Simulation summary

an optimally tuned hybrid (PBE-based, with a spin-orbit correction) gives Ga2SiTe (I-42d) a calculated excess of the least direct gap over the band gap, by the optimally tuned hybrid of 0.13 eV.

r2SCAN gives the (101) Sr3AlGe2 surface (Pnma) a work function of 2.30 eV.

r2SCAN gives Hf3B4 (Immm) an elongation of the equilibrium shape of 1.03, a flatness of the equilibrium shape of 1.29, a share of the equilibrium shape on its main form of face of 44.8 %, a mean surface energy of the equilibrium shape of 2.67 J/m², a formation energy of a 5 nm particle of -0.655 eV per atom and a sphericity of the equilibrium shape of 0.92.

r2SCAN, against HSE06's band edges gives S-site P (P(S)) in CaZnOS (P6_3mc) a defect's acceptor level, above the valence-band top of 1.37 eV, a defect's deepest level, from the nearer band edge of 1.37 eV, a peak of the defect's emission of 1.99 eV and a defect's classical barrier to capture of 1.44 eV.

r2SCAN predicts that PbAu3O6 (R-3) has a shear modulus of 16 GPa and a Young's modulus of 45 GPa.

r2SCAN gives the (110) ZrCu2Si2 surface (I4/mmm) a surface energy of 1.58 J/m2.

r2SCAN+rVV10 predicts that the (21-34) TlBiTe2 surface (R-3m) has a surface energy of 0.41 J/m2.

HSE06 gives AlAsO3 (Pnma) a calculated least direct gap of 4.95 eV.

r2SCAN gives Pr2WC2 (P42/mnm) a shear modulus of 70 GPa and a Young's modulus of 180 GPa.

r2SCAN+U predicts that K2Li3FeO4 (P2_1/c) has a shear modulus of 37 GPa and a Young's modulus of 93 GPa.

r2SCAN predicts that CrZn15Ge16P32 (I-4) has a volume of 19.9 Å³/atom.

r2SCAN+D4 gives BiGeTe3 (P-31m) an exfoliation energy of 14.2 meV/Å² and an exfoliation energy without the dispersion term of 4.08 meV/Å².